r2SCAN+rVV10, averaged at 300 K gives AgZn₂GaTe₄ (silver zinc gallium telluride) (space group Pmn2₁) an average hole effective mass of 0.67 m_0. r2SCAN+rVV10, averaged at 300 K predicts that LiAu₃S₂ (lithium gold sulfide) (space group Cccm) has an average hole effective mass of 0.48 m_0. r2SCAN+rVV10, averaged at 300 K gives NbS₂Br₂ (space group C2/m) an average hole effective mass of 2.87 m_0. r2SCAN, averaged at 300 K gives Li₆HfTi₂N₆ (lithium hafnium titanium nitride) (space group P3̄) an average hole effective mass of 0.72 m_0. a calculation of effective masses (r2SCAN on HSE06's structure, without spin-orbit coupling) gives ilmenite-type cadmium metagermanate an average hole effective mass of 3.03 m_0, an electron effective mass for density of states calculations of 0.23 m_0, a smallest principal value of the conduction-band effective mass tensor of 0.22 m_0, a maximum directional electron effective mass of 0.24 m_0, an energy of the next band above the CBM at the same k-point, relative to the CBM of 4.32 eV and a hole DOS mass of 11.10 m_0. r2SCAN+rVV10, averaged at 300 K gives AgIn₂SbBr₆ (space group Fm3̄m) an average hole effective mass of 0.38 m_0. r2SCAN, averaged at 300 K predicts that CdCl2-type magnesium chloride has an average hole effective mass of 1.61 m_0. a calculation of effective masses (r2SCAN on HSE06's structure, without spin-orbit coupling) predicts that CdGaPS (space group Pmn2₁) has an average hole effective mass of 0.40 m_0, an electron effective mass for density of states calculations of 0.14 m_0, a smallest principal value of the conduction-band effective mass tensor of 0.13 m_0, a maximum directional electron effective mass of 0.16 m_0, an energy of the next band above the CBM at the same k-point, relative to the CBM of 0.70 eV and a hole DOS mass of 0.83 m_0. r2SCAN+rVV10, averaged at 300 K gives CaCd₂Sb₂ (calcium cadmium antimonide) (space group P3̄m1) an average hole effective mass of 0.29 m_0. r2SCAN+rVV10, averaged at 300 K gives As4S (space group Pmma) an average hole effective mass of 0.44 m_0. r2SCAN+rVV10, averaged at 300 K predicts that Mn3SeS2 (space group Immm) has an average hole effective mass of 0.40 m_0. r2SCAN+rVV10, averaged at 300 K predicts that Ta₂Mo₂O₁₁ (tantalum molybdenum oxide) (space group R3̄m) has an average hole effective mass of 3.42 m_0. r2SCAN+rVV10, averaged at 300 K gives KLuCdPo₃ (space group Cmcm) an average hole effective mass of 0.33 m_0. r2SCAN, averaged at 300 K gives inverse spinel Mg2SnO4 (space group Imma) an average hole effective mass of 3.15 m_0. a calculation of effective masses (r2SCAN on HSE06+D3's structure, without spin-orbit coupling) predicts that AlGeSe (space group P2/m) has an average hole effective mass of 0.28 m_0, an electron effective mass for density of states calculations of 0.66 m_0, a smallest principal value of the conduction-band effective mass tensor of 0.29 m_0, a maximum directional electron effective mass of 1.52 m_0, an energy of the next band above the CBM at the same k-point, relative to the CBM of 0.63 eV and a hole DOS mass of 0.85 m_0. a calculation of effective masses (r2SCAN on HSE06's structure, without spin-orbit coupling) predicts that KAg₃Se₂ (potassium silver selenide) (space group C2/m) has an average hole effective mass of 0.71 m_0, an electron effective mass for density of states calculations of 0.15 m_0, a smallest principal value of the conduction-band effective mass tensor of 0.14 m_0, a maximum directional electron effective mass of 0.21 m_0, an energy of the next band above the CBM at the same k-point, relative to the CBM of 1.50 eV and a hole DOS mass of 2.13 m_0. r2SCAN+D4, averaged at 300 K predicts that AgHg₂AsI₂ (space group I4̄2d) has an average hole effective mass of 0.89 m_0. r2SCAN+D4, averaged at 300 K predicts that GaTeI (space group Pnnm) has an average hole effective mass of 0.87 m_0. r2SCAN, averaged at 300 K predicts that cubic perovskite potassium tantalate has an average hole effective mass of 2.02 m_0. r2SCAN+rVV10, averaged at 300 K gives wurtzite GeSi (space group P6₃mc) an average hole effective mass of 0.36 m_0. r2SCAN+rVV10, averaged at 300 K gives La₂MgO₄ (lanthanum magnesium oxide) (space group Cmce) an average hole effective mass of 2.75 m_0. r2SCAN+rVV10, averaged at 300 K gives NbNBr₂ (space group Imm2) an average hole effective mass of 0.50 m_0. r2SCAN+U+rVV10, averaged at 300 K predicts that MnPtBr₆ (manganese platinum bromide) (space group R3̄) has an average hole effective mass of 2.63 m_0. r2SCAN+rVV10, averaged at 300 K gives Tl₂IBr (space group Pmma) an average hole effective mass of 0.52 m_0. r2SCAN, averaged at 300 K predicts that TlAuO₂ (thallium gold oxide) (space group Cmcm) has an average hole effective mass of 2.77 m_0. a calculation of effective masses (r2SCAN on HSE06's structure, without spin-orbit coupling) gives Na₄BiGaO₆ (sodium bismuth gallium oxide) (space group C2) an average hole effective mass of 10.67 m_0, an electron effective mass for density of states calculations of 0.41 m_0, a smallest principal value of the conduction-band effective mass tensor of 0.38 m_0, a maximum directional electron effective mass of 0.52 m_0, an energy of the next band above the CBM at the same k-point, relative to the CBM of 4.03 eV and a hole DOS mass of 25.04 m_0. a calculation of effective masses (r2SCAN on HSE06's structure, without spin-orbit coupling) predicts that NaGeSbO₅ (space group C2/c) has an average hole effective mass of 3.48 m_0, an electron effective mass for density of states calculations of 0.37 m_0, a smallest principal value of the conduction-band effective mass tensor of 0.36 m_0, a maximum directional electron effective mass of 0.41 m_0, an energy of the next band above the CBM at the same k-point, relative to the CBM of 2.98 eV and a hole DOS mass of 4.33 m_0. r2SCAN+rVV10, averaged at 300 K gives silver hydrosulfide (space group R3m) an average hole effective mass of 0.64 m_0. r2SCAN+rVV10, averaged at 300 K gives Tl₂BaS₂ (thallium barium sulfide) (space group R3̄m) an average hole effective mass of 0.43 m_0. r2SCAN, averaged at 300 K gives LaCd2SbO6 (space group P42/n) an average hole effective mass of 2.99 m_0. r2SCAN+rVV10, averaged at 300 K gives KCdAs (potassium cadmium arsenide) (space group P4/nmm) an average hole effective mass of 0.50 m_0. r2SCAN+rVV10, averaged at 300 K gives Cd₂ZnTeO₆ (space group P2₁/c) an average hole effective mass of 3.75 m_0.